First-principles data

When Sn2CuMgSr (I-4m2) is calculated with r²SCAN, the absorptive part of the interband relative permittivity at 0.5 eV is 8.6, the absorptive part of the interband relative permittivity at 0.75 eV is 11, the absorptive part of the interband relative permittivity at 1 eV is 11, the absorptive part of the interband relative permittivity at 1.25 eV is 12, the absorptive part of the interband relative permittivity at 1.5 eV is 21 and the absorptive part of the interband relative permittivity at 2 eV is 15.
When La4BaS5 (C2/m) is calculated with r2SCAN+rVV10, the absorptive part of the interband relative permittivity at 3 eV is 1.6 and the absorptive part of the interband relative permittivity at 5 eV is 3.8.
When Pd6AuSb2 (C2/m) is calculated with r²SCAN, the absorptive part of the interband relative permittivity at 3 eV is 10 and the absorptive part of the interband relative permittivity at 5 eV is 7.3.
We ran r²SCAN on Zn17MgSr (R3m) and found that its absorptive part of the interband relative permittivity at 3 eV is 11 and its absorptive part of the interband relative permittivity at 5 eV is 2.8.